Computed values

At the rev-vdW-DF2 level, the reaction MoI* + H* → Mo* + HI* on Si-terminated tetragonal MoSi2(112) (remark: this method missed its lab check) shows a barrier height from the separately adsorbed reactants of 2.52 eV.